First-principles data

vdW-DF2 predicts that CaZnCd₂O₄ [No. 111] has a hole conductivity effective mass (directional harmonic mean) of 0.856 mₑ and a ΔH_mix relative to ZnCd₃O₄ (P4̄3m) and Ca₃ZnO₄ (P4̄3m) of -19.73 meV/atom.

GGA-PBEsol predicts that KCrSbAsS7 [P1] has a hole conductivity effective mass (directional harmonic mean) of 1.627 mₑ and a maximum atom-resolved spin moment of 2.620 Bohr magnetons.

SCAN gives a sheet of GaTeCl [Pnnm] (2 layers) a hole conductivity effective mass (directional harmonic mean) of 0.315 mₑ.

PBE+D3(BJ) predicts that Cs₂CdCl₃F [No. 107] (remark: doubtful) has a hole conductivity effective mass (directional harmonic mean) of 1.764 mₑ.